Computed values

Q: What does r2SCAN+rVV10 give for a neutral potassium vacancy defect in KCu2TaSe4 [No. 6] (32-atom simulation cell, with respect to the elemental phases)?
A: The formation energy is 3.4 eV.

Q: What does DFT (r2SCAN) give for a neutral O interstitial in Zr5Cu3 [P4/mmm] (32-atom cell, Zr-rich) (remark: doubtful: a label or description may not fit the structure that was computed)?
A: The formation energy is -4.8 eV.

Task: estimate the TM result for Hf3VS4Se4 [Pm].
Answer: density of states within about 0.4 eV of the Fermi level 0.309 states/eV per atom, spin polarisation near the Fermi level 71.89 % and largest spin moment on one atom 1.253 μB

Q: What does hybrid DFT (HSE06) give for a lutetium substitutional on antimony (site 1 of 2) in GeSb2Te4 [No. 160] (1 of 8 replaced)?
A: The calculated widest gap near the Fermi level is 0.498 eV and the calculated gap between filled and empty levels is 0.498 eV.

Task: estimate the DFT (PBEsol) result for MgHgZn2Te4 [I-4].
Answer: shear modulus (Hill average) 17.32 GPa, Young's modulus (Hill average) 45.95 GPa, elastic constant C11 59.37 GPa, elastic constant C12 37.34 GPa, elastic constant C13 36.71 GPa and elastic constant C33 57.11 GPa

Q: What does DFT (r2SCAN) give for CdHg2Zn3Te6 [Pm]?
A: The calculated widest gap near the Fermi level is 0.703 eV and the calculated gap between filled and empty levels is 0.703 eV.

Q: What does hybrid DFT (HSE06) give for a neutral Te vacancy (site 1 of 2) in Sc6GeAs2Te3 [P-1] (36-atom cell, from the pure elements) (remark: doubtful: it includes the strain energy of another functional's geometry)?
A: The formation energy is 3.8 eV.

Task: estimate the hybrid DFT (HSE06) result for InBiTe2 [R3m] (remark: doubtful).
Answer: mean electron effective mass 0.22 m_e

Task: estimate the DFT (r2SCAN) result for a titanium substitutional on zirconium in YZr2Ga9 [No. 123] (1 of 4 replaced).
Answer: density of states within about 0.4 eV of the Fermi level 0.379 states/eV per atom

Q: What does DFT (PBEsol) give for Ru substituting for W in D019 WIr3 [P63/mmc] (1 in 6)?
A: The substitution energy is 1.7 eV.

Q: What does hybrid DFT (HSE06) give for a neutral vanadium vacancy defect in VMoC [No. 156] (27 atoms/cell)?
A: The density of states within about 0.4 eV of the Fermi level is 0.424 states/eV per atom.

Q: What does DFT (PBEsol) give for a copper substitutional on mercury (site 4 of 4) in Hg4Zn3Te7 [No. 8] (1 of 12 replaced)?
A: The substitution energy is 0.2 eV.

Q: What does DFT (r2SCAN) give for Hg4Po3Te [No. 221]?
A: The calculated band gap is 0.0 eV.

Task: estimate the hybrid DFT (HSE06) result for ordered Ta1.5Nb1.5In [No. 107].
Answer: volume 19 Å³/atom

Q: What does r2SCAN+rVV10 give for PdGeS2Te [No. 12]?
A: The density is 5.085 g/cm³, the mean distance to the nearest neighbour is 2.329 Å, the lattice constant a is 14.74 Å, the lattice constant b is 3.573 Å, the lattice constant c is 9.661 Å and the β of the conventional cell is 107.8 °.

Task: estimate the SCAN+rVV10 result for Hf4In2BN [P-3m1].
Answer: density of states within about 0.4 eV of the Fermi level 0.355 states/eV per atom

Task: estimate the DFT (r2SCAN) result for a neutral platinum vacancy defect (next to 3 Se and 3 Te) in a sheet of Pt3Se4Te2 (27 atoms/cell).
Answer: height between the outermost atoms 3.126 Å, mean outward shift of the defect site's first shell of neighbours -0.226 Å and largest shift of a host atom 2.159 Å

Task: estimate the DFT (PBEsol) result for InAlBSb3 [No. 8].
Answer: formation energy 0.2 eV/atom

Task: estimate the DFT (PBEsol) result for the (11-20) surface of Pt2NiAg [R-3m] (5.5 Å film).
Answer: surface energy 2.1 J/m2

Q: What does DFT (r2SCAN) give for a neutral Sn vacancy in Ag4Sn3Se8 [R-3m] (30-atom cell)?
A: The mean outward shift of the defect site's first shell of neighbours is -0.054 Å and the largest shift of a host atom is 1.198 Å.

Q: What does hybrid DFT (HSE06) give for a slab cut parallel to the (100) plane of Y4Al2O (film thickness ~11 Å, plane indexed on the ordered lattice)?
A: The work function is 3.0 eV.

Task: estimate the DFT (r2SCAN) result for a copper substitutional on nickel in Ra2IrNiO6 [No. 225] (1 of 4 replaced) (remark: doubtful: the moment doesn't fit the electron count, so bands are partly filled on this k-mesh).
Answer: net spin moment of the cell 18.81 μB and largest spin moment on one atom 1.750 μB

Q: What does DFT (r2SCAN) give for a Ba2Au2SnAs(11-20) slab [No. 187] (6.9 Å thick film)?
A: The work function is 3.3 eV.

Q: What does r2SCAN+D3(BJ) give for a neutral Au-on-In antisite in Au5Ag4In2 [Pbam] (44-atom cell)?
A: The density of states within about 0.4 eV of the Fermi level is 0.270 states/eV per atom.

Task: estimate the MACE-MPA-0 (machine-learned potential) result for a La2PtPd2(010) slab [No. 71] (13.3 Å thick film).
Answer: surface energy 0.7 J/m2

Q: What does DFT (PBEsol) give for a hafnium substitutional on titanium in TiPtGa [No. 194] (1 of 12 replaced)?
A: The substitution energy is -0.1 eV.

Task: estimate the vdW-DF-cx result for PdCu2 [No. 139].
Answer: density of states within about 0.2 eV of the Fermi level 0.275 states/eV per atom and mean Fermi velocity 8.600 10⁵ m/s

Task: estimate the hybrid DFT (HSE06) result for the (100) surface of MgAg2Cu [I-4m2] (9.8 Å film) (remark: doubtful: it includes the strain energy of another functional's geometry).
Answer: surface energy 1.0 J/m2

Task: estimate the hybrid DFT (HSE06) result for TiNb3Si2 [No. 42].
Answer: density of states within about 0.4 eV of the Fermi level 0.504 states/eV per atom

Task: estimate the DD-PBE0 result for a neutral Tl-on-Br antisite in TlCdAsBr6 [P312] (27-atom cell).
Answer: calculated gap between filled and empty levels 2.378 eV

Q: What does DFT (PBEsol) give for a Ti3Co2Cu(10-10) slab [No. 164] (14.5 Å thick film)?
A: The density of states within about 0.2 eV of the Fermi level is 1.103 states/eV per atom, the spin polarisation near the Fermi level is 0.55 % and the largest spin moment on one atom is 0.070 μB.

Q: What does AM05 give for Sc3PdAg2 [No. 123]?
A: The density of states within about 0.4 eV of the Fermi level is 0.933 states/eV per atom.